Calculated properties

Compound, Symmetry, System, Theory, Remark, Result
barium palladium oxide BaPdO3, R-3, -, HSE, -, cell volume per atom 15.3 Å³/atom
La3Y3Zn3AlGa2, Imm2, -, HISS+SOC, -, "N(E) within ~0.4 eV of E_F 0.535 states/eV per atom; energy of mixing ΔE_mix (reference states: LaYZnAl and LaYZnGa, both in space group F-43m) -0.733 meV per atom"
BeCdSi2As4, I-4, -, TASK, doubtful, electron band mass 0.34 mₑ
CrPt4 intermetallic, I4/m, -, r²SCAN, not the ground state; without LO-TO splitting, top zone-centre optical mode 190 cm⁻¹
cadmium mercury zinc selenide Cd5HgZn2Se8, P3m1, -, AM05, doubtful: it includes the strain energy of another functional's geometry, E_form -0.54 eV atom⁻¹
Pb4SSe2Te, P2/m, under biaxial strain of -0.8% in the (001) plane, HSE, -, theoretical E_g^dir 0.606 eV
ScHf4Cu intermetallic, P4/mmm, -, r²SCAN, -, c-axis resistivity scaling figure of merit (ρ_0λ) 26.06 10⁻¹⁶ Ω m²
cesium potassium zirconium fluoride CsKZrF6, P312, under biaxial strain of -1.5% in the (10-10) plane, r²SCAN, -, c 5.701 Å; theoretical density 3.053 g cm⁻³; average nearest-neighbor distance 2.194 Å; distance from fluorine to the closest atom in its first coordination shell 2.018 Å; longest F bond length in the first coordination shell 2.020 Å; relative change in the (10-10) interplanar spacing 1.459 %
nickel stannate (NiSnO3), R-3, -0.75% strain applied along the [11-20] axis, PET-OMat-S (machine-learned potential), -, lowest zone-center optical phonon frequency (negative if imaginary) 138.0 cm⁻¹
Zn2Pb2AsP2Sb, C2, -, GGA-PBEsol, -, Θ_D (elastic) 224.1 K
Pd3MgCu2, P-3m1, -, MS0, -, N(E) within ~0.2 eV of E_F 0.407 states/eV per atom
sodium hafnium oxide Na2Hf2O5, C2/m, -, PBE0, -, theoretical E_g^dir 5.788 eV